{"compound": "CsIF", "space_group": "I4/mmm", "method": "DFT-HSE06", "calculated E_g^dir [eV]": 3.139}
{"compound": "Sb2OS2(100) slab", "space_group": "Cmc21", "system": "thickness t = 5.8 Å", "method": "DFT-HSE06", "remark": "doubtful: the cells may differ in a second way, such as a distortion that only some of them made, so their differences needn't come from the stated change", "calculated E_g^dir [eV]": 1.510}
{"compound": "RuSbAs", "space_group": "P21/c", "system": "(010) surface, 6.4 Å film", "method": "DFT-r2SCAN", "calculated E_g^dir [eV]": 0.297}
{"compound": "Ga2BN3(100) slab", "space_group": "Imm2", "system": "thickness t = 4.4 Å", "method": "DFT-HSE06", "calculated E_g^dir [eV]": 2.355}